Calculated properties

According to one-shot HSE06 on r2SCAN+rVV10 orbitals and geometries, a free-standing (001) film of 6 cation layers cut from monoclinic (P21/c) Hf0.5Zr0.5O2 (Hf and Zr in alternate planes, 2×1 cell, bare, doped with 1 Ta for Hf and 1 N for O per 53 Å² cell, dopants in the second cation layer at the face with the lower vacuum level before doping) (remark: the same calculation in r2SCAN+rVV10 missed its lab check) has a segregation energy from the film's middle (negative if favorable) of -0.085 eV per Ta.